Computed values

formula, theory, remark, log10 k_fwd (s⁻¹) at 200 °C, log10 k_fwd (s⁻¹) at 300 °C, log10 k_fwd (s⁻¹) at 400 °C, "log10 kb (s⁻¹ per site, unit coverages) at 300 °C"
cyclo[C(CH(CH3)2)CH2CH2CH(CH3)CH2CH2]* → cyclo[C(CH(CH3)2)CH2CH2CH(CH3)CH2CH]* + H* on Ru(0001), harmonic transition-state theory on optB88-vdW//rev-vdW-DF2, the same calculation in rev-vdW-DF2 missed its lab check on barriers, 7.8, 8.7, 9.4, 1.4
"detachment of the CCHCHCHCHCH ring from Mo(cyclo[CCHCHCHCHCH])* on Mo(110), with both the ring and Mo remaining adsorbed", harmonic transition-state theory on RPBE//rev-vdW-DF2, -, 7.4, 8.4, 9.1, 12.5